Computed values

- C6H10Cl2N2O in P-1: r2SCAN+rVV10 electron effective mass along a 1.4 mₑ, conduction-band effective mass at 18° to the b direction 32 mₑ
- K3TiCl7 in Cm: r2SCAN+rVV10 electron m* (∥ b) 8.1 mₑ, m_e* at 11° from a 9.4 mₑ, electron m* at 11° relative to the a–b plane normal 21 mₑ
- Tl4PaSe4 in C2/m: r2SCAN+rVV10 electron m* (∥ b) 0.68 mₑ, conduction-band effective mass along the [10−1] axis 1.1 mₑ, electron effective mass along an axis tilted 19 degrees from [101] 2.4 mₑ
- Li3Ca2NbO6 in C2/m: DFT (r2SCAN) m_e* at 18° from a 2.0 mₑ, electron m* at 18° relative to the a–b plane normal 2.4 mₑ, electron m* (∥ b) 4.8 mₑ
- K3Lu(PO4)2 in P-3: DFT (r2SCAN) effective mass of electrons in the (001) plane 0.49 mₑ, effective mass of electrons along the crystallographic c axis 0.51 mₑ
- BiTiSbO6 in P312: DFT (r2SCAN) effective mass of electrons in the (001) plane 0.79 mₑ, effective mass of electrons along the crystallographic c axis 3.9 mₑ
- KH2AsO4 in I-42d: DFT (r2SCAN) effective mass of electrons in the (001) plane 0.52 mₑ, effective mass of electrons along the crystallographic c axis 0.59 mₑ
- K4GeO4 in P21/c: DFT (r2SCAN) electron effective mass along an axis tilted 13 degrees from [101] 0.45 mₑ, electron m* (∥ b) 0.46 mₑ, electron effective mass along an axis tilted 14 degrees from [10−1] 0.47 mₑ
- Cu2TcI6 in R-3: r2SCAN+rVV10 effective mass of electrons in the (001) plane 1.7 mₑ, effective mass of electrons along the crystallographic c axis 2.7 mₑ
- C12H10Cl2N2Zn in P-1: r2SCAN+rVV10 conduction-band effective mass at 12° to the b direction 3.0 mₑ, m_e* at 10° from a 5.5 mₑ, electron m* at 10° relative to the a–b plane normal 13 mₑ
- Na2AmAtO6 in R-3: DFT (r2SCAN) effective mass of electrons in the (001) plane 1.7 mₑ, effective mass of electrons along the crystallographic c axis 2.2 mₑ
- Li4I3Br in Pmn21: r2SCAN+rVV10 effective mass of electrons along the crystallographic c axis 0.37 mₑ, electron m* (∥ b) 0.38 mₑ, electron effective mass along a 0.38 mₑ
- MnV3(PO4)6 in P1: r2SCAN+U electron effective mass along an axis tilted 14 degrees from [1−1−1] 2.1 mₑ, electron effective mass along an axis tilted 17 degrees from [11−1] 3.8 mₑ, electron effective mass along an axis tilted 6 degrees from [1−11] 9.3 mₑ
- FrCeTe2 in R-3m: r2SCAN+rVV10 effective mass of electrons in the (001) plane 13 mₑ
- K2Ge3Te5 in C2/m: r2SCAN+rVV10 electron m* (∥ b) 0.17 mₑ, m_e* (8° from [001]) 0.29 mₑ, electron effective mass at 8° from the normal to the bc plane 1.5 mₑ
- Tl2PaBr4F2 in C2/m: r2SCAN+rVV10 electron m* (∥ b) 4.8 mₑ, electron effective mass along an axis tilted 17 degrees from [10−1] 10 mₑ